Simulation summary

## 4H-SiC, titanium-for-silicon substitution adjacent to a carbon-on-silicon antisite defect, 4H polytype, charge -1, spin 1/2, on the quasi-cubic site of Si and the quasi-cubic site of Si, about C1 symmetry, nucleus: C with 4 C at 1.60 to 1.68 Å, part of the defect, 3.1 Å from the atom with the most spin
DD-PBE0 on HSE06 geometries results
¹³C isotropic hyperfine parameter a_iso: 78.3 MHz
anisotropic ¹³C HFC A_aniso (A∥ = A_iso + 2A_aniso): 1.97 MHz
atomic spin population (Voronoi partitioning): 0.026 electrons

## hexagonal BN, carbon-for-nitrogen substitution adjacent to a carbon-for-nitrogen substitution, at the measured lattice, charge -1, spin 1/2, about C2v symmetry, nucleus: C with 3 B at 1.48 to 1.50 Å, part of the defect and with the most spin, mean of 2 alike
PBEsol on HSE06 geometries results
¹³C isotropic hyperfine parameter a_iso: 8.07 MHz
anisotropic ¹³C HFC A_aniso (A∥ = A_iso + 2A_aniso): 25.7 MHz
atomic spin population (Voronoi partitioning): 0.288 electrons

## cubic diamond (C), oxygen substitutional adjacent to a boron substitutional, charge 0, spin 1/2, about Cs symmetry, nucleus: C with 4 C at 1.48 to 1.55 Å, 1.48 Å from the atom with the most spin
PBEsol on HSE06 geometries results
¹³C isotropic hyperfine parameter a_iso: -20.3 MHz
anisotropic ¹³C HFC A_aniso (A∥ = A_iso + 2A_aniso): 1.22 MHz
atomic spin population (Voronoi partitioning): 0.004 electrons

## beta-Si3N4, magnesium-for-silicon substitution adjacent to a carbon-for-silicon substitution, charge -1, spin 1/2, about C1 symmetry, nucleus: C with 3 N at 1.31 to 1.42 Å, part of the defect, 2.65 Å from the atom with the most spin
PBEsol on HSE06 geometries results
¹³C isotropic hyperfine parameter a_iso: 0.06 MHz
anisotropic ¹³C HFC A_aniso (A∥ = A_iso + 2A_aniso): 0.57 MHz
atomic spin population (Voronoi partitioning): -0.001 electrons